DFT results

RPA@r²SCAN gives Ta2PdRh3Al2 in I4mm a mixing enthalpy with respect to P4/mmm TaRh2Al and P4/mmm TaPd2Al of -16.59 meV per atom.